| compound | space group | method | effective density of valence states at 300 K [per cm³] | distance to the next valence band of its spin [eV] | distance to the valence top of the other spin [eV] |
|---|---|---|---|---|---|
| CaFeTeO6 | P-31c | r²SCAN+U | 1.3e+20 | 0.00 | 0.77 |
| Sr(VO)$_2$(PO$_4$)$_2$ | Fdd2 | r²SCAN+U | 1.5e+20 | 0.00 | 1.39 |
| Na$_3$Sr$_2$EuBiAs$_2$ | Amm2 | r²SCAN+rVV10 | 2.9e+20 | 0.00 | 0.78 |
| manganese iron oxide (Mn$_4$FeO$_8$) | C2/m | r²SCAN+U | 2.1e+19 | 1.80 | 1.02 |
| sodium lithium iridium fluoride (NaLiIrF$_6$) | P-31c | DFT (r2SCAN) | 1.9e+21 | 0.00 | 0.28 |
| cesium potassium gadolinium bromide (Cs$_2$KGdBr$_6$) | Fm-3m | r²SCAN+rVV10 | 5.6e+20 | 0.00 | 0.00 |
| Cs2Ce2NpS6 | C2/m | r²SCAN+rVV10 | 8.1e+20 | 0.00 | 1.97 |
| SrBiMnFeO$_6$ | R3 | r²SCAN+U | 1.4e+20 | 0.07 | 0.27 |
| potassium sodium gadolinium fluoride (K$_2$NaGdF$_6$) | Fm-3m | DFT (r2SCAN) | 2.7e+21 | 0.00 | 0.97 |
| calcium iron nitride (Ca$_{11}$Fe$_2$N$_{10}$) | Cm | DFT (r2SCAN) | 7.6e+19 | 0.37 | 0.08 |
| sodium ytterbium molybdenum oxide (NaYbMo$_2$O$_8$) | I-4 | DFT (r2SCAN) | 1.8e+20 | 0.00 | 0.06 |
| C$_4$H$_{14}$N$_2$O$_{10}$S$_2$V | P-1 | r²SCAN+U+rVV10 | 5.7e+20 | 0.00 | 1.33 |